DFT results

formula, space group, system, theory, result
LaPd3H6, "R3, rhombohedral", (11-20) surface, r2SCAN+rVV10, surface energy 0.90 J/m²
delafossite cuprous ferrite, "R-3m, rhombohedral", -, r2SCAN+U, free path beyond which half of the heat is carried at 300 K by the Boltzmann equation in r2SCAN+U 81.8 nm; share of the heat-carrying phonons' scattering that is by four-phonon collisions at 300 K by the Boltzmann equation in r2SCAN+U 20.0 %
Sm2Rh3Ge, "R-3m, rhombohedral", -, r2SCAN, volume 18.1 Å³ per atom
ZnIn2SnP4, "I-42m, tetragonal", temperature: 300, "Boltzmann equation in PET-MAD, on a structure that the potential relaxed and DFT didn't", "mean lattice thermal conductivity at 300 K by the Boltzmann equation in a learned potential 37.52 W/(m K); lattice thermal conductivity in its best direction at 300 K by the Boltzmann equation in a learned potential 37.53 W/(m K); lattice thermal conductivity in its worst direction at 300 K by the Boltzmann equation in a learned potential 37.49 W/(m K); ratio of the best direction's lattice thermal conductivity to the worst's at 300 K by the Boltzmann equation in a learned potential 1.00; mean lattice thermal conductivity with one isotope of each element at 300 K by the Boltzmann equation in a learned potential 39.93 W/(m K); mean width of the phonons, as a share of their frequency, at 300 K by the Boltzmann equation in a learned potential 0.36 %"